First-principles data

HSE06 on r2SCAN geometries predicts that a Zn atom (bonded to 4 O; to 3 O without the defect; 2.27 Å from the defect) at interstitial H (charge -1; as a hydroxyl; nearest metals Zn at 2.3 Å, Zn at 2.4 Å, Ga at 3.0 Å, In at 3.0 Å and Zn at 3.0 Å) in low-density a-InGaZnO4 model with ρ = 5.53 g·cm⁻³ (remark: such values missed their lab check; a learned potential made the glass; metals trap two of the electrons, and in HSE06 such forms are almost never as stable as charge +1; includes a lasting rearrangement of the glass) has a zinc-67 quadrupolar coupling C_Q of -13.6 MHz.